First-principles data

According to scalar-relativistic r2SCAN, an isolated system of one neutral zirconium atom and one neutral lead atom (lowest electronic state found, spin-unrestricted) has a spin-squared expectation value ⟨S²⟩ at 1.4 Å of 2.02, a spin-squared expectation value ⟨S²⟩ at 1.5 Å of 2.02, a spin-squared expectation value ⟨S²⟩ at 1.6 Å of 2.02, a spin-squared expectation value ⟨S²⟩ at 1.8 Å of 2.03, a spin-squared expectation value ⟨S²⟩ at 2 Å of 2.06 and a spin-squared expectation value ⟨S²⟩ at 2.2 Å of 0.77.
According to DFT-LDA, wurtzite AlN doped with 16.7% In on the cation sites ((0001) film at +2% biaxial strain, one quasi-random Al40In8N48 cell, single domain) (remark: the same calculation in r2SCAN+rVV10 missed its lab check) has a d33,eff of a clamped film along the film normal of 6.07 pm/V.